DFT results

Formula  Symmetry  Case  Functional  Result
Yb3AuO6  P-1  -  r2SCAN shifted to the HSE06 gap  n (λ = 589 nm, E at 35° to a) 1.98; n(589 nm) at 24° from c 2.17; refractive index at 589 nm in a direction 14° from the b axis 2.25
Nb2Cr3Ru  P6_3/mmc  -  r2SCAN meta-GGA  incompressibility 161 GPa
Sr3SnBi3  Pnma  Mössbauer hyperfine parameters of 119Sn  r2SCAN+rVV10  Sn isomer shift relative to CaSnO3 or SnO2 2.45 mm/s; quadrupole splitting (QS) at the Sn site 0.69 mm/s; EFG Vzz (Sn) -8.26 ×10²¹ V/m²; electric field gradient asymmetry η at the tin nucleus 0.15
RbMnHP3O10  C2  -  r2SCAN+U  energy above hull (E_hull) 0.0 meV atom⁻¹; density 2.93 g cm⁻³
Ba2Pt6ZnSi  R-3m  -  r2SCAN meta-GGA  mean atoms-in-molecules (AIM) charge on Ba 1.39 e; mean atoms-in-molecules (AIM) charge on Pt -0.79 e; mean atoms-in-molecules (AIM) charge on Zn 0.45 e; mean atoms-in-molecules (AIM) charge on Si 1.48 e
WNi2Rh3  Cmmm  -  r2SCAN meta-GGA  W 5d PDOS at EF (states/eV/W atom) 0.64; Ni 3d PDOS at EF (states/eV/Ni atom) 0.77; Rh 4d PDOS at EF (states/eV/Rh atom) 0.67
Cr4Fe  C2/m  -  r2SCAN meta-GGA  ⟨V_Bader⟩(Cr) 12.2 Å^3; ⟨V_Bader⟩(Fe) 13.4 Å^3
C20H16N2O2  P-1  -  r2SCAN+rVV10 shifted to the HSE06 gap  computed absorption onset relative to the band gap 0.21 eV; direct optical absorption onset E_onset at 10 μm⁻¹ 3.20 eV; direct absorption coefficient at 589 nm 0.00 per μm; ideal solar cell efficiency for a 0.5 μm thick absorber with direct absorption only 2.6 %
BaSrIrGe  R3m  -  r2SCAN+rVV10  interband ε2 averaged over 800–2500 nm 20
Sc7Pt2Te2  Imm2  -  r2SCAN meta-GGA  computed E_gap with SO coupling 0.00 eV
Li2PuO4  Pnma  -  r2SCAN+U  mean atomic volume 11.4 A^3/atom
Ba2NpMoO6  C2/m  -  r2SCAN+U  distance between the nearest molybdenum and oxygen atoms 2.12 Å; distance between the nearest neptunium and oxygen atoms 2.12 Å; distance between the nearest barium and oxygen atoms 2.82 Å
Ag2PbGeF8  P2/m  -  HSE06 hybrid DFT  computed minimum direct energy gap 3.87 eV; computed E_gap with SO coupling 3.54 eV; computed minimum direct band gap with spin-orbit coupling 3.61 eV
Hf4IrSi  P4/mcc  -  r2SCAN meta-GGA  mean atomic volume 19.2 A^3/atom
K2MoOS3  Pnma  -  r2SCAN+rVV10  S 3p orbital occupancy per atom 4.7; S 3p-band center vs. VBM (occupied states) -1.66 eV
Ca4Au3As  I4/mmm  -  r2SCAN meta-GGA  As NQCC (absolute value) 17.6 MHz; frequency of the uppermost As NQR line 8.78 MHz
UNiZn  P-62m  -  r2SCAN meta-GGA  ⟨V_Bader⟩(U) 20.8 Å^3; ⟨V_Bader⟩(Ni) 15.4 Å^3; ⟨V_Bader⟩(Zn) 14.4 Å^3
CaZrSb  I4/mmm  -  r2SCAN+rVV10  formation energy -0.88 eV atom⁻¹
Ca4PdN  C2/c  -  r2SCAN meta-GGA  interband part of Im ε(ω) at a photon energy of 3 eV 4.5; interband part of Im ε(ω) at a photon energy of 5 eV 3.3
KH3PO3F  P2_1/c  -  r2SCAN meta-GGA  formation energy -1.77 eV atom⁻¹
Y3Ni8Ir  R-3m  -  r2SCAN meta-GGA  elastic tensor component C11 238 GPa; elastic tensor component C12 122 GPa; elastic tensor component C13 103 GPa; elastic tensor component C33 252 GPa; elastic tensor component C44 60.8 GPa; elastic tensor component C14 12.9 GPa
C22H8F8  P-1  -  r2SCAN+rVV10  conduction-band effective mass 9.10 m_e
PdCrTaO6  P4_2nm  -  r2SCAN+U  mean atomic volume 10.8 A^3/atom
CdBeTe2  Cm  -  r2SCAN+rVV10 shifted to the HSE06 gap  long-wavelength index of refraction 2.68; electronic contribution to the dielectric constant 7.19; RI at 589 nm 2.92; static electronic birefringence 0.087; 589 nm birefringence 0.103; direct optical absorption onset E_onset at 1 μm⁻¹ 2.70 eV